Calculated properties

With LAK on r2SCAN geometries, we obtain for an In atom (bonded to 4 O and 1 H; to 5 O without the defect; 1.92 Å from the defect) at an O vacancy holding one H (charge +1; as H on metal; the missing O was bonded to 2 In and 1 Ga; nearest metals In at 2.0 Å, In at 2.2 Å, Ga at 2.9 Å, Ga at 3.1 Å and Zn at 3.2 Å) in InGaZnO$_4$ (amorphous, low density, 5.53 g/cm³) (remark: such values missed their lab check, which had only other elements; a learned potential made the glass) an indium-115 quadrupolar coupling C_Q of 235 MHz.
With r2SCAN meta-GGA, we obtain for an In atom (bonded to 5 O at 2.11 to 2.22 Å) in amorphous phase of In-Ga-Zn-O with 2:1:1 cation stoichiometry (defect-free, quenched sample 5) (remark: such values missed their lab check, which had only other elements; a learned potential made the glass) an indium-115 quadrupolar coupling C_Q of -156 MHz and an asymmetry parameter η of the electric field gradient tensor of 0.79.
Calculations on an In atom (with a share of the trapped electrons; neighbours O at 2.14, 2.17, 2.34 and 2.45 Å; nearest metal Zn at 2.62 Å; 1.8 Å from the defect) at an O vacancy (charge 0; the missing O was bonded to 2 In and 2 Zn; nearest metals Zn at 1.7 Å, In at 1.8 Å, In at 2.5 Å, Zn at 2.6 Å and Zn at 3.5 Å) in amorphous phase of In-Ga-Zn-O with 1:1:2 cation stoichiometry with r2SCAN meta-GGA (remark: such values missed their lab check, which had only other elements; a learned potential made the glass) yield an indium-115 quadrupolar coupling C_Q of -349 MHz and an asymmetry parameter η of the electric field gradient tensor of 0.73.
Calculations on an In atom (bonded to 6 O at 2.07 to 2.31 Å) in amorphous oxide of In and Zn in the atomic ratio 5:1 (defect-free, quenched sample 1) with HSE06 on r2SCAN geometries (remark: such values missed their lab check, which had only other elements; a learned potential made the glass) yield an indium-115 quadrupolar coupling C_Q of 101 MHz.
With HSE06 on r2SCAN geometries, we obtain for an In atom (bonded to 5 O; 3.79 Å from the defect) at an O vacancy (charge +2; the missing O was bonded to 3 In and 1 Zn; nearest metals Zn at 1.9 Å, In at 1.9 Å, In at 2.6 Å, In at 2.9 Å and In at 3.0 Å) in amorphous phase of In-Ga-Zn-O with 3:1:2 cation stoichiometry (remark: such values missed their lab check, which had only other elements; a learned potential made the glass) an indium-115 quadrupolar coupling C_Q of -331 MHz.
With r2SCAN meta-GGA, we obtain for an In atom (neighbours O at 2.03, 2.15, 2.16, 2.16, 2.38 and 2.55 Å; nearest metal Zn at 3.00 Å; 2.77 Å from the defect) at interstitial H (charge +1; as a hydroxyl; nearest metals In at 2.6 Å, In at 2.6 Å, In at 2.8 Å, In at 2.9 Å and In at 3.1 Å) in amorphous phase of In-Ga-Zn-O with 3:1:1 cation stoichiometry (remark: such values missed their lab check, which had only other elements; a learned potential made the glass) an indium-115 quadrupolar coupling C_Q of -305 MHz and an asymmetry parameter η of the electric field gradient tensor of 0.68.
Calculations on an In atom (with a share of the trapped electrons; neighbours O at 2.07, 2.16, 2.19 and 2.23 Å; nearest metal In at 2.94 Å; 2.0 Å from the defect) at an O vacancy (charge 0; the missing O was bonded to 3 In; nearest metals In at 1.6 Å, In at 2.0 Å, In at 2.2 Å, Ga at 3.0 Å and Zn at 3.2 Å) in amorphous In-Ga-Zn oxide (In:Ga:Zn = 4:2:3) with LAK on r2SCAN geometries (remark: such values missed their lab check, which had only other elements; a learned potential made the glass; the sign means little, as η is near 1) yield an indium-115 quadrupolar coupling C_Q of 89 MHz and an asymmetry parameter η of the electric field gradient tensor of 0.99.
Calculations on an In atom (bonded to 5 O and 1 H; to 6 O without the defect; 2.02 Å from the defect) at an O vacancy holding one H (charge +1; as H on metal; the missing O was bonded to 1 In, 2 Ga and 1 Zn; nearest metals Ga at 1.8 Å, In at 2.0 Å, Ga at 2.5 Å, Zn at 2.6 Å and Ga at 3.7 Å) in amorphous phase of In-Ga-Zn-O with 1:2:1 cation stoichiometry with r2SCAN meta-GGA (remark: such values missed their lab check, which had only other elements; a learned potential made the glass) yield an indium-115 quadrupolar coupling C_Q of 92 MHz and an asymmetry parameter η of the electric field gradient tensor of 0.38.